RuF3 adsorbed on Ru/Si-terminated CsCl-type RuSi(110) was studied in rev-vdW-DF2, where its d(Ru_ads–Si_surf), shortest equals 2.35 Å, its shortest ruthenium-ruthenium bond from adsorbate to surface equals 2.78 Å, its d(F_ads–Ru_surf), shortest equals 2.10 Å and its maximum Ru–F bond distance in the adsorbate equals 2.04 Å.